DFT results

| crystal | system | theory | remark | transition-state energy (relative to the separated reactants) [eV] | activation barrier (from the adsorbed state) [eV] | shift of the transition-state energy by the inhibitor (inhibited less uninhibited surface, each at its best site) [eV] | reaction energy (from the separated reactants to the adsorbed products) [eV] |
|---|---|---|---|---|---|---|---|
| a-SiO$_{2}$ (4.1 OH/nm²) | reaction O-H* + Ru(tmm)(CO)3 → O-Ru(CO)3(tmm·H)* (Ru(tmm)(CO)3 = tricarbonyl(trimethylenemethane)ruthenium) at a full inhibitor layer of pivalic acid (bound by tBuCOOH + OH* → C5H9O2* + H2O; 2.8 per nm²), supercell area of 1.45 nm² | rev-vdW-DF2//r2SCAN+rVV10 | not checked against measurements; one patch of a glass that a learned potential made; the slab has a lower form | 1.79 | 2.34 | 1.55 | 0.64 |